PW91 run on ZnSiBi2 (space group I-42d) finished: density of states within about 0.4 eV of the Fermi level = 0.090 states/eV per atom
r²SCAN run on AuPt (space group P4/mmm) (remark: doubtful) finished: density of states within about 0.4 eV of the Fermi level = 0.722 states/eV per atom